Calculated properties

- Ho2Ni2Al [Immm], (112) surface: RPBE (remark: on (112), next to Ho and Ni) DFT-RPBE N₂ dissociation barrier starting from the gas-phase molecule 0.18 eV
- B2 ScZn, (110) face: RPBE (remark: on (110), next to Sc and Zn) DFT-RPBE N₂ dissociation barrier starting from the gas-phase molecule 0.16 eV, RPBE dissociative adsorption energy of N₂ (adjacent fragments) -3.18 eV
- V₃Zn [No. 223], (211) face: RPBE (remark: on (211), with the saddle 1.85 eV below the gas) DFT-RPBE N₂ dissociation barrier starting from the gas-phase molecule 0.00 eV
- ordered Zr₀.₃₇₅Ti₀.₆₂₅N [No. 166], (011̄2) face: RPBE (remark: on the ZrTiN2 side of (01−12), next to N, Ti and Zr) DFT-RPBE N₂ dissociation barrier starting from the gas-phase molecule 2.99 eV, dissociation barrier of adsorbed N₂ (RPBE) 3.23 eV, transition-state energy ETS for dissociative adsorption of N₂ with the RPBE functional 2.988 eV, RPBE dissociative adsorption energy of N₂ (adjacent fragments) 2.63 eV